Calculated properties

PET-OMat-S (machine-learned potential) run on Hf₄GeSi (I422) finished: atomic volume = 19.1 A^3/atom
AM05 run on TaRu₄CN₄ (P3m1), on the lattice of TaMo4CN4 finished: average DOS within approximately ±0.2 eV of the Fermi level = 0.798 states/eV per atom
HSE run on Zr₃InN (Pm-3m) finished: heat of formation = -0.92 eV per atom
HSE run on BaSe₂S (P-42₁m), -3% uniaxial strain along [100] finished: computed bandgap energy = 1.77 eV
PBEsol+D3(BJ) run on MgAl₂O₄ spinel (Fd-3m), -1.5% uniaxial strain along [111] finished: computed bandgap energy = 5.30 eV
r²SCAN run on CoAgGaSe₂S (P1) (remark: not the ground state) finished: largest local spin magnetic moment μ_spin = 2.409 μB
r²SCAN run on Sr2Mg3O5 (Immm), +1.6% uniaxial strain along [001], other dimensions held finished: average distance from each atom to its closest neighbor = 2.160 angstrom, shortest Sr–neighbor distance in the first coordination shell = 2.647 angstrom, longest Sr–X distance (X = first-shell neighbor) = 2.754 angstrom
GGA-PBEsol run on AgIn₂AsS₂ (I-4m2) finished: heat of formation = -0.33 eV per atom